r2SCAN meta-GGA gives Ba<sub>8</sub>Ga<sub>2</sub>In<sub>3</sub> (Cmmm) a plasma frequency ω<sub>p</sub> of 1.56 eV, a square root of the mean-square Fermi velocity of 2.30 ×10⁵ m/s, an interconnect figure of merit ρλ of 49.6 ×10⁻¹⁶ Ω m², a minimum plasma frequency of 1.54 eV, a maximum Drude plasma frequency of 1.62 eV and a ρλ along the most favorable axis of 44.2 ×10⁻¹⁶ Ω m².
r2SCAN meta-GGA predicts that Sc3CoGa3Sn2 (P-62m) has a plasma frequency ω<sub>p</sub> of 3.00 eV, a square root of the mean-square Fermi velocity of 4.40 ×10⁵ m/s, an interconnect figure of merit ρλ of 25.5 ×10⁻¹⁶ Ω m², a minimum plasma frequency of 2.86 eV, a maximum Drude plasma frequency of 3.08 eV and a ρλ along the most favorable axis of 25.4 ×10⁻¹⁶ Ω m².